{"compound": "L12 PaIr3", "method": "PET-MAD scaled to r²SCAN, in a cluster expansion on structures that the potential relaxed and DFT didn't", "remark": "or higher", "order–disorder transition temperature from an MLIP-based cluster expansion scaled to DFT [K]": 4000, "temperature at which the structure becomes fully disordered in a machine-learning potential's cluster expansion, rescaled to DFT [K]": 4000}